With r²SCAN+rVV10//rev-vdW-DF2, we obtain for the reaction RuCp2* → Ru(cyclo[CCHCHCHCH])(Cp)* + H* on Ru(0001) precovered with 3.8 NH per nm² (supercell area of 1.59 nm²) (remark: the same calculation in rev-vdW-DF2 missed its lab check on clean surfaces' barriers; any barrier to entering the layer is left out) an energy of the transition state relative to the gas-phase reactant of -0.58 eV.

With r²SCAN on r²SCAN+rVV10 geometries, we obtain for intact adsorbed C2H4 on bare a-InGaZnO4 (adsorbed at a surface density of 0.86 × 10¹⁴ per cm²) (remark: one small patch, and a learned potential made the glass; a bond of the surface opens) a shift of the vacuum level by the adsorbate (relative to the adsorbate-free surface) of -0.21 eV.